DFT results

Si, sodium interstitial, charge +1, no free-carrier scattering, 1e20 defects/cm³
functional: HSE06 (partly with r2SCAN force constants) + T-matrix and Boltzmann transport
remark: the same calculation in r2SCAN missed its lab check on dopants that give free carriers
decrease in the lattice contribution to the thermal conductivity at 300 K: 31 %
additional thermal resistivity at 300 K: 2.6 m K/kW

diamond (C), carbon vacancies, charge +2, no free-carrier scattering, 1e20 defects/cm³
functional: r2SCAN + T-matrix and Boltzmann transport
remark: this method missed its lab check on dopants that give free carriers; a lower structure may have been missed; this charge state may not be the stable one
decrease in the lattice contribution to the thermal conductivity at 300 K: 73 %
additional thermal resistivity at 300 K: 1.1 m K/kW

4H-SiC, substitutional gold impurity at the carbon site, 4H polytype, hexagonal (h) C site, charge +3, no free-carrier scattering, 1e20 defects/cm³, averaged over directions
functional: PBEsol (partly with r2SCAN force constants) + T-matrix and Boltzmann transport
remark: the same calculation in r2SCAN missed its lab check on dopants that give free carriers; the defect's scattering is probably a little low; from a small supercell, whose images affect the defect strongly
decrease in the lattice contribution to the thermal conductivity at 300 K: 71 %
additional thermal resistivity at 300 K: 5.7 m K/kW

GaAs, substitutional tin impurity at the gallium site, charge +1, no free-carrier scattering, 1e20 defects/cm³
functional: PBEsol (partly with r2SCAN force constants) + T-matrix and Boltzmann transport
remark: the same calculation in r2SCAN missed its lab check on dopants that give free carriers; the defect's scattering is probably a little low
decrease in the lattice contribution to the thermal conductivity at 300 K: 18 %
additional thermal resistivity at 300 K: 6.1 m K/kW